At the PBEsol level, InGa5NP4As (R3) shows a mean atomic volume of 19.5 Å³ per atom.